First-principles data

With r2SCAN meta-GGA, we obtain for Ir$_2$YB$_2$ (Fddd) a G of 53 GPa and a Young's modulus E of 146 GPa. Calculations on La$_2$AsTe (P6$_3$/mmc) with r2SCAN meta-GGA yield a G of 34 GPa and a Young's modulus E of 87 GPa. Calculations on CdHgLa (P6/mmm) with r2SCAN meta-GGA yield a G of 23 GPa and a Young's modulus E of 61 GPa. With r2SCAN+rVV10, we obtain for Bi$_2$PtK$_2$ (P2$_1$/c) a G of 19 GPa and a Young's modulus E of 48 GPa. With r2SCAN+rVV10, we obtain for Sc3B5C (P-62m) a G of 218.3 GPa and a Young's modulus E of 487 GPa. Calculations on MgHg3Se4 (R3m) with r2SCAN+rVV10 yield a G of 13.4 GPa and a Young's modulus E of 37 GPa. With r2SCAN meta-GGA, we obtain for NaCl-type ThGe a G of 48.1 GPa and a Young's modulus E of 123 GPa. With r2SCAN meta-GGA, we obtain for MnTiP (P$\bar{6}$2m) a G of 113 GPa and a Young's modulus E of 263 GPa. With r2SCAN meta-GGA, we obtain for Ti4NbAl3 (I4/mmm) (no spin) a G of 55 GPa and a Young's modulus E of 145 GPa. Calculations on ZnMgTh$_6$C$_2$ (Fm$\bar{3}$m) with r2SCAN meta-GGA yield a G of 49.2 GPa and a Young's modulus E of 123 GPa. Calculations on PtRb$_2$O$_2$ (Immm) (spin polarisation off) with r2SCAN meta-GGA yield a G of 17 GPa and a Young's modulus E of 46 GPa. Calculations on Y2Th6C (I4/mmm) with r2SCAN+rVV10 yield a G of 18 GPa and a Young's modulus E of 48 GPa. Calculations on SnTlAs$_2$ (P3m1) with r2SCAN meta-GGA yield a G of 8 GPa and a Young's modulus E of 22 GPa. Calculations on ScAsO$_4$ (I4$_1$/a) (spin polarisation off) with r2SCAN meta-GGA yield a G of 82 GPa and a Young's modulus E of 213 GPa. With r2SCAN meta-GGA, we obtain for monoclinic CoGe a G of 96 GPa and a Young's modulus E of 241 GPa. Calculations on Zr$_2$NaAsTe$_2$ (R$\bar{3}$m) with r2SCAN+rVV10 yield a G of 34.4 GPa and a Young's modulus E of 87 GPa. Calculations on Ru2VIn (Fm-3m) with r2SCAN meta-GGA yield a G of 101 GPa and a Young's modulus E of 265 GPa. With r2SCAN+rVV10, we obtain for Rb2NaAu3Bi2 (C2/m) a G of 10 GPa and a Young's modulus E of 27 GPa. With r2SCAN meta-GGA, we obtain for CsCl-type CdLu (Pm$\bar{3}$m) a G of 34 GPa and a Young's modulus E of 87 GPa. Calculations on Cs2Ti2BeAs4 (P42/mcm) with r2SCAN+rVV10 yield a G of 19.9 GPa and a Young's modulus E of 50 GPa. With r2SCAN meta-GGA, we obtain for rocksalt ThSe a G of 30 GPa and a Young's modulus E of 82 GPa. With r2SCAN meta-GGA, we obtain for ReW$_3$B$_2$ (Fmm2) a G of 171.4 GPa and a Young's modulus E of 444 GPa. With GGA-PBE, we obtain for Be$_2$Co$_2$Ce (I4/mmm) a G of 27 GPa and a Young's modulus E of 74 GPa. With r2SCAN+rVV10, we obtain for cubic Rb$_2$Se a G of 7 GPa and a Young's modulus E of 17 GPa. Calculations on ZrOsP (Pnma) with GGA-PBE yield a G of 115 GPa and a Young's modulus E of 296 GPa. With r2SCAN meta-GGA, we obtain for TlGdTe2 (R-3m) a G of 19.8 GPa and a Young's modulus E of 49 GPa. Calculations on V7O3 (C2/m) with r2SCAN meta-GGA yield a G of 120 GPa and a Young's modulus E of 294 GPa. Calculations on SnSrTl$_2$Te$_4$ (I$\bar{4}$2m) with r2SCAN+rVV10 yield a G of 4.7 GPa and a Young's modulus E of 13.2 GPa. Calculations on TaRu2B (Fm-3m) with r2SCAN meta-GGA yield a G of 90 GPa and a Young's modulus E of 244 GPa. With r2SCAN meta-GGA, we obtain for WBaO$_4$ (I$\bar{4}$2m) a G of 12.7 GPa and a Young's modulus E of 35 GPa. Calculations on CdZr$_8$Sc (P2$_1$/m) with r2SCAN meta-GGA yield a G of 41 GPa and a Young's modulus E of 105 GPa. Calculations on ZrBe2H (P-6m2) with GGA-PBE yield a G of 96 GPa and a Young's modulus E of 231 GPa.